Computed values

With PET-OMat-S (machine-learned potential), we obtain for manganese ditelluride in Pnnm, no. 58 a lowest zone-center optical phonon frequency (negative if imaginary) of 96.11 1/cm.
With PET-OMAD-S (machine-learned potential), we obtain for MoBiN3 in Ama2, no. 40 a lowest zone-center optical phonon frequency (negative if imaginary) of 36.01 1/cm.